Calculated properties

With r2SCAN-D4//ωB97X-D3(BJ), we obtain for the gas-phase dissociation ScH(OMe)2 → Sc(OMe)2 + H (remark: not checked against measurements) a bond dissociation energy D_0 of 2.96 eV. Calculations on the gas-phase dissociation GaMe(iBu) → Ga(iBu) + CH3 with CCSD(T)//ωB97X-D3(BJ) (remark: not checked against measurements) yield a bond dissociation energy D_0 of 1.44 eV. Calculations on cleavage of the TeO(OH)–OH bond in gas-phase TeO(OH)2 with CCSD(T)//ωB97X-D3(BJ) (remark: not checked against measurements) yield a bond dissociation energy D_0 of 3.27 eV. Calculations on the gas-phase dissociation BMeBr → BMe + Br with CCSD(T)//ωB97X-D3(BJ) (remark: not checked against measurements) yield a bond dissociation energy D_0 of 3.14 eV. With B2GP-PLYP-D3(BJ)//ωB97X-D3(BJ), we obtain for cleavage of the CrOBr2–O bond in gas-phase CrO2Br2 (remark: not checked against measurements; the double hybrid and the other functionals disagree; spin-contaminated) a bond dissociation energy D_0 of 6.06 eV. Calculations on the gas-phase dissociation NEt3 → NEt2 + C2H5 (parent molecule: triethylamine) with PBE0-D3(BJ)//ωB97X-D3(BJ) (remark: not checked against measurements) yield a bond dissociation energy D_0 of 2.96 eV. With ωB97M-V//ωB97X-D3(BJ), we obtain for the gas-phase dissociation ZrCp(NH2)3 → Zr(NH2)3 + Cp (remark: not checked against measurements) a bond dissociation energy D_0 of 4.14 eV. Calculations on the gas-phase dissociation RuCpH(CO) → RuCp(CO) + H with B2GP-PLYP-D3(BJ)//ωB97X-D3(BJ) (remark: not checked against measurements) yield a bond dissociation energy D_0 of 3.02 eV. With ωB97M-V//ωB97X-D3(BJ), we obtain for cleavage of the WF4(AsH3)–O bond in gas-phase WOF4(AsH3) (remark: not checked against measurements) a bond dissociation energy D_0 of 6.96 eV. With r2SCAN-D4//ωB97X-D3(BJ), we obtain for cleavage of the CF3–O2 bond in gas-phase CF3OO (parent molecule: trifluoromethylperoxyl radical) (remark: not checked against measurements) a bond dissociation energy D_0 of 1.42 eV. Calculations on the gas-phase dissociation Ru(CO)3(CNMe) → Ru(CO)2(CNMe) + CO (CNMe: methyl isocyanide) with r2SCAN-D4//ωB97X-D3(BJ) (remark: not checked against measurements) yield a bond dissociation energy D_0 of 2.03 eV. Calculations on the gas-phase dissociation TeHPh → TeH + Ph with ωB97M-V//ωB97X-D3(BJ) (remark: not checked against measurements) yield a bond dissociation energy D_0 of 2.65 eV. With r2SCAN-D4//ωB97X-D3(BJ), we obtain for the gas-phase dissociation ZrF4(thf) → ZrF3(thf) + F (thf: tetrahydrofuran) (remark: not checked against measurements) a bond dissociation energy D_0 of 6.75 eV. With r2SCAN-D4//ωB97X-D3(BJ), we obtain for the gas-phase dissociation SnH3(vinyl) → SnH3 + C2H3 (remark: not checked against measurements) a bond dissociation energy D_0 of 2.94 eV. With r2SCAN-D4//ωB97X-D3(BJ), we obtain for the gas-phase dissociation Ge(OEt)3 → Ge(OEt)2 + OEt (remark: not checked against measurements; a structure keeps a stray imaginary mode) a bond dissociation energy D_0 of 1.48 eV. Calculations on the gas-phase dissociation GaCl2(OSiH3) → GaCl(OSiH3) + Cl with B2GP-PLYP-D3(BJ)//ωB97X-D3(BJ) (remark: not checked against measurements) yield a bond dissociation energy D_0 of 4.15 eV. Calculations on the gas-phase dissociation PhNMe2 → Ph + NMe2 (parent molecule: N,N-dimethylaniline) with ωB97M-V//ωB97X-D3(BJ) (remark: not checked against measurements) yield a bond dissociation energy D_0 of 4.01 eV. With r2SCAN-D4//ωB97X-D3(BJ), we obtain for cleavage of the OsI2–I bond in gas-phase OsI3 (remark: not checked against measurements) a bond dissociation energy D_0 of 2.48 eV. With r2SCAN-D4//ωB97X-D3(BJ), we obtain for cleavage of the TeF2–F bond in gas-phase TeF3 (remark: not checked against measurements) a bond dissociation energy D_0 of 3.52 eV. Calculations on the gas-phase dissociation ZrF2(NMe2)2 → ZrF2(NMe2) + NMe2 with ωB97M-V//ωB97X-D3(BJ) (remark: not checked against measurements) yield a bond dissociation energy D_0 of 3.74 eV. Calculations on the gas-phase dissociation GeH2MeCl → GeH2Me + Cl with r2SCAN-D4//ωB97X-D3(BJ) (remark: not checked against measurements) yield a bond dissociation energy D_0 of 4.19 eV. With B2GP-PLYP-D3(BJ)//ωB97X-D3(BJ), we obtain for the gas-phase dissociation SiH2(OMe2) → SiH2 + Me2O (remark: not checked against measurements) a bond dissociation energy D_0 of 0.84 eV. Calculations on cleavage of the SnCl2–H bond in gas-phase SnHCl2 with r2SCAN-D4//ωB97X-D3(BJ) (remark: not checked against measurements) yield a bond dissociation energy D_0 of 1.13 eV. With ωB97M-V//ωB97X-D3(BJ), we obtain for cleavage of the Sb(SH)–SH bond in gas-phase Sb(SH)2 (remark: not checked against measurements) a bond dissociation energy D_0 of 2.45 eV.